DFT results

At the r²SCAN level, Ba₃Sr₄O₇ in No. 71 (-3.6% uniaxial strain along [001]) shows a volume of 19 Å³ per atom.
At the r²SCAN level, Cs₂RbRhCl₆ in No. 225 shows a density of 3.480 g/cm³, a mean distance to the nearest neighbour of 2.722 Å, a lattice constant a of 10.84 Å and a mean distance from the Rb site to its 6 nearest neighbours of 3.068 Å.
At the SevenNet-l3i5 (machine-learned potential) level, NbTiMo4 in Cmmm (remark: without LO-TO splitting) shows a highest zone-center phonon of 236 cm⁻¹.
According to r²SCAN, NaLiIn₂O₄ in No. 82 has a calculated band gap of 2.1 eV.